With r²SCAN, we obtain for OsFeMn2Si8 (I4/mmm) a density of 6.116 g/cm³, a mean distance to the nearest neighbour of 2.361 Å, a lattice constant a of 3.924 Å, a lattice constant c of 20.48 Å, a mean distance from Fe to its 8 nearest neighbours of 2.444 Å and a mean distance from Os to its 8 nearest neighbours of 2.444 Å. Calculations on La5Si2O12 (C2/m) with HSE yield a volume of 14 Å³/atom.